{"formula": "Ru5V4Zr", "sg": "P4/mmm", "xc": "r²SCAN", "lattice constant a [Å]": 2.977, "lattice constant c [Å]": 16.04, "density [g/cm³]": 9.350, "mean distance to the nearest neighbour [Å]": 2.570, "shortest distance between two atoms [Å]": 2.479}
{"formula": "ordered In0.25Ga0.75P0.75Sb0.25", "sg": "Pm", "case": "neutral indium on the phosphorus site (In(P)) (next to 4 Ga), simulation box of 32 atoms", "xc": "HSE06", "theoretical gap between filled and empty levels [eV]": 0.030}
{"formula": "BiBa7Sb2O2", "sg": "I4/mmm", "case": "neutral vacancy on the oxygen sublattice (V(O)), 24-atom supercell, elemental reference states", "xc": "r²SCAN+D3(BJ)", "formation energy [eV]": 6.84}
{"formula": "TiWB2", "sg": "Amm2", "case": "(110) surface, 5.5 Å film", "xc": "HSE06", "remark": "doubtful: it includes the strain energy of another functional's geometry", "surface energy [J/m²]": 3.53}
{"formula": "Ga23CdSc8", "sg": "P4/mmm", "xc": "LDA", "density of states within about 0.4 eV of the Fermi level [states/eV per atom]": 0.356}
{"formula": "ordered Fr4HgAs1.5P0.5", "sg": "Pm", "xc": "HSE06", "volume [Å³ per atom]": 50.1}
{"formula": "(11-20)-oriented WTaC2 surface", "sg": "P-6m2", "case": "slab thickness = 4.4 Å", "xc": "r²SCAN", "work function [eV]": 4.34}
{"formula": "SrHI", "case": "sulfur incorporated on the iodine sublattice (S(I)) in a sheet, sublattice concentration 1/8", "xc": "r²SCAN", "remark": "doubtful", "ionization energy [eV]": 6.77}
{"formula": "(010)-oriented HfGeN2O surface", "sg": "Cc", "case": "slab thickness = 12.3 Å", "xc": "HSE03", "theoretical smallest direct gap [eV]": 2.713}
{"formula": "Ga2In4Te3Se3", "sg": "P3m1", "case": "bismuth incorporated on the tellurium sublattice (Bi(Te)) (site 3 of 3), sublattice concentration 1/9", "xc": "HSE06+D3(BJ)", "theoretical widest gap near the Fermi level [eV]": 0.314, "theoretical gap between filled and empty levels [eV]": 0.000}
{"formula": "Sc4Ag2CuAl", "sg": "R-3m", "case": "(11-20) surface, 11.8 Å film", "xc": "r²SCAN", "surface energy [J/m²]": 1.32}
{"formula": "MnV2Ti", "sg": "Immm", "xc": "v2-sregTM", "density of states within about 0.4 eV of the Fermi level [states/eV per atom]": 1.018}
{"formula": "Sb2Se2Te", "sg": "R3m", "xc": "HSE06+D3(BJ)", "remark": "doubtful", "theoretical widest gap near the Fermi level [eV]": 0.640, "theoretical gap between filled and empty levels [eV]": 0.640}
{"formula": "GaIn4Mg4", "sg": "Cm", "xc": "MACE-MPA-0 (machine-learned potential)", "bulk modulus [GPa]": 39}
{"formula": "MnCoCaGe2", "sg": "I-4m2", "xc": "PET-OMat-S (machine-learned potential)", "elastic constant C44 [GPa]": 49.59, "Poisson's ratio (Hill average)": 0.279, "longitudinal speed of sound in a polycrystal [km/s]": 5.007, "transverse speed of sound in a polycrystal [km/s]": 2.774, "elastic Debye temperature [K]": 357.4}
{"formula": "Mg3Pt12Bi", "sg": "P4/mmm", "xc": "PBEsol", "density of states within about 0.4 eV of the Fermi level [states/eV per atom]": 0.661}
{"formula": "ordered LaZn2In0.75Ga0.25", "sg": "Fmm2", "xc": "r²SCAN", "density [g/cm³]": 7.090, "mean distance to the nearest neighbour [Å]": 2.784, "lattice constant a [Å]": 8.480, "lattice constant b [Å]": 10.75, "lattice constant c [Å]": 15.34, "mean distance from In to its 4 nearest neighbours [Å]": 2.871}
{"formula": "(001)-oriented filled β-Mn-type Pt2Mo3N surface", "case": "slab thickness = 8.5 Å", "xc": "r²SCAN", "surface energy [J/m²]": 2.83}
{"formula": "brannerite-type Ti2UO6", "xc": "PBEsol+U", "magnetic moment [μB per atom]": 0.22}
{"formula": "Y5GeTe4", "case": "thin (001)-oriented layer, thickness ≈ 9 Å, Sc substituted for the outermost Y", "xc": "PBEsol", "density of states within about 0.2 eV of the Fermi level [states/eV per atom]": 0.554}
{"formula": "(100)-oriented CdBeSe2 surface", "sg": "Pna21", "case": "slab thickness = 6.7 Å", "xc": "HISS", "ionization energy [eV]": 6.77}
{"formula": "(11-20)-oriented ordered Cd0.5Zn0.5S0.75Te0.25 surface", "sg": "R3m", "case": "slab thickness = 6.1 Å", "xc": "PBEsol", "ionization energy [eV]": 5.71}
{"formula": "(001)-oriented Mn3Si4 surface", "sg": "I4/mmm", "case": "slab thickness = 9.2 Å", "xc": "HSEsol", "remark": "doubtful: it includes the strain energy of another functional's geometry", "surface energy [J/m²]": 2.72}
{"formula": "ZrW2MoSe3S5", "sg": "Pm", "xc": "r²SCAN+D3(BJ)", "density [g/cm³]": 6.614, "mean distance to the nearest neighbour [Å]": 2.455, "lattice constant a [Å]": 5.753, "lattice constant b [Å]": 3.294, "lattice constant c [Å]": 12.61, "β of the conventional cell [°]": 90.05}
{"formula": "Mg2Zn2STe3", "sg": "Pm", "case": "neutral Mg vacancy (next to 4 Te), 32-atom cell, from the pure elements", "xc": "r²SCAN+D3(BJ)-ATM", "remark": "doubtful: it includes the strain energy of another functional's geometry", "formation energy [eV]": 3.80}
{"formula": "WMoS3Se", "sg": "P2/m", "case": "sheet, 1 layer", "xc": "rVV10", "electron effective mass [electron masses]": 0.45}
{"formula": "CuAg5", "sg": "P4/mmm", "xc": "HISS", "density of states within about 0.2 eV of the Fermi level [states/eV per atom]": 0.230}
{"formula": "AgRuZrSc", "sg": "P4mm", "case": "neutral vacancy on the zirconium sublattice (V(Zr)), 32-atom supercell, elemental reference states", "xc": "r²SCAN", "formation energy [eV]": 1.79}
{"formula": "TiNbWAl", "sg": "P4mm", "xc": "r²SCAN", "volume [Å³ per atom]": 16.5}
{"formula": "CrU2N3", "sg": "Immm", "case": "sulfur incorporated on the nitrogen sublattice (S(N)) (next to 2 Cr), dopant: S, 16.7%", "xc": "PBEsol", "lattice constant a [Å]": 3.314, "lattice constant b [Å]": 3.837, "lattice constant c [Å]": 12.34, "mean distance from the doped site to its 2 nearest neighbours [Å]": 2.077, "change in volume per atom [%]": 8.350}
{"formula": "ZnAuCa4", "sg": "P4/mmm", "case": "neutral vacancy on the gold sublattice (V(Au)), 24-atom supercell, elemental reference states", "xc": "r²SCAN", "formation energy [eV]": 1.93}
{"formula": "Ca3PBr3", "sg": "Pm-3m", "xc": "HSE06", "theoretical band gap [eV]": 2.60}